First-principles data

CHGNet 0.3.0 (machine-learned potential) run on Y3RhAgPdGa3 in P-6, +0.75% uniaxial strain along [11-20] finished: elastic strain energy = 0.065 meV/atom, longitudinal stress in uniaxial tension (+) or compression (−) = 0.126 GPa